BaGa2B2O7 (Cmcm) | r²SCAN+rVV10 (remark: doubtful: it includes the strain energy of another functional's geometry) | formation energy: -2.63 eV/atom
Sn3HfO8 (C222) | BLYP (remark: doubtful) | hole mass (harmonic mean over directions): 2.963 m_e